DFT (PBE) gives tetragonal Ba2O6TiZr (P4mm) (started as Cm) an ε∞ (isotropic average) of 5.250, a mean long-wavelength refractive index of 2.291 and a Δn (ne − no) of -0.103. PET-OMat-S (machine-learned potential) gives trigonal Al3B2GaP6 (P31m) an arithmetic mean of the Voigt and Reuss shear moduli of 62.00 GPa, a Young's modulus E in the Hill approximation of 153.2 GPa, an elastic stiffness constant C11 of 177.8 GPa, an elastic stiffness constant C12 of 53.85 GPa, an elastic stiffness constant C13 of 42.66 GPa and an elastic stiffness constant C33 of 238.3 GPa.